Calculated properties

Formula  Symmetry  Theory  Colour CIELAB (L*)  Colour CIELAB (a*)  Colour CIELAB (b*)  Colour CIELAB (C*)
Sr2IrN  P4/mmm  r2SCAN+rVV10  74  -7  6  9